DFT results

single Rh adatom on monolayer h-BN, prior to any reaction with the substrate / PBEsol (remark: the same calculation in r2SCAN+rVV10 missed its lab check) / E_bind vs. free atom (> 0 if bound) 1.70 eV